Computed values

Calculations on FeF3 (space group P6/mmm, #191) with r²SCAN+U yield a MCIA on the nickel (111) substrate for mismatch up to 2% of 47 Å².